Computed values

Compound, Space group, System, Method, Net moment [μB/atom]
MnBr2, -, "sheet, +0.5% biaxial strain in its plane", PBE, 1.67
2H-AgNiO₂, "P6₃/mmc, no. 194", -, r2SCAN, 0.25